| Formula | Space group | Method | States at the Fermi level per eV per atom of its element (Sr 4d) | States at the Fermi level per eV per atom of its element (Cr 3d) | States at the Fermi level per eV per atom of its element (Pt 5d) | States at the Fermi level per eV per atom of its element (Ge 4s) | States at the Fermi level per eV per atom of its element (Ge 4p) |
|---|---|---|---|---|---|---|---|
| strontium chromium platinum germanide Sr2CrPt4Ge3 | P-4m2 | r²SCAN | 0.30 | 0.39 | 0.36 | 0.040 | 0.46 |